formula & space group & method & highest polar longitudinal frequency [cm-1] \\
\hline
tetragonal Ruddlesden-Popper Sr$_3$Hf$_2$O$_7$ & - & r²SCAN & 752 \\
Cs3(B12H12)Br & R-3m & r²SCAN & 2588 \\
Ga1 O6 Y3 & Cmc2$_1$, #36 & r²SCAN & 693 \\
Mg2 O6 Sn1 Ti1 & R3, #146 & r²SCAN & 772 \\
Ge1 I2 La2 & R-3m, #166 & r2SCAN and r2SCAN+rVV10 & 194 \\
O2 S1 Tb2 & P-3m1, #164 & r²SCAN & 557 \\
arsenopyrite-type RuSbTe & P21/c & r²SCAN & 274 \\
Co3 Rb2 S4 & Ibam, #72 & r2SCAN and HSE06 & 356 \\
Ca2 Lu1 O6 Ru1 & P2$_1$/c, #14 & r2SCAN and HSE06 & 745 \\
Na4 O4 Si1 & P-1, #2 & r²SCAN & 976 \\
C1 Ca2 F2 N2 & P-3m1, #164 & r²SCAN & 2217 \\
mixed-valence perovskite AuCsBr3 & - & r2SCAN and r2SCAN+rVV10 & 240 \\
Li8 O6 Sn1 & R-3, #148 & r²SCAN & 766 \\
Sr4ZrN4 & P-1 & r²SCAN & 666 \\
As2 Ni4 Sb2 Zr3 & I-42m, #121 & r²SCAN & 268 \\
tetragonal Rb2TeBr6 & I4/m & r2SCAN and r2SCAN+rVV10 & 224 \\
Ba5(BO3)3Cl & C2221 & r²SCAN & 1317 \\
beta-Y2Si2O7 & C2/m & r²SCAN & 1146 \\
As3 Ca2 Cu1 Zn2 & P6$_3$/mmc, #194 & r²SCAN & 245 \\
Se9 V2 & C2/c, #15 & r2SCAN+rVV10 and PBEsol+U & 345 \\
In2 Mg1 O4 & P4$_1$22, #91 & r²SCAN & 668 \\
Ni1 O3 Pt1 & R-3, #148 & r2SCAN+U and HSE06 & 670 \\
Mg2 O4 Pd1 & Imma, #74 & r²SCAN & 717 \\
α-Mg$_2$V$_2$O$_7$ & P2$_1$/c, #14 & r²SCAN & 1025 \\
Cu1 S3 Sb1 & R-3, #148 & r2SCAN and r2SCAN+rVV10 & 337 \\
Mg(HSeO$_3$)$_2$·4H$_2$O & C2/c, #15 & r2SCAN and r2SCAN+rVV10 & 3509 \\
Mg2 S1 Se1 & P-4m2, #115 & r²SCAN & 394 \\
Ni1 O4 Rh2 & I4$_1$/amd, #141 & r2SCAN+U and HSE06 & 641 \\
ZnMnIn2O6 & R3 & r2SCAN+U and HSE06 & 670 \\
C10H10CuN6O6 & P-1 & r2SCAN+rVV10 and HSE06 & 3246 \\
Ag1 Ge1 La3 S7 & P6$_3$, #173 & r²SCAN & 430 \\
Cu1 O5 S2 & C2/c, #15 & r2SCAN+rVV10 and HSE06 & 1186 \\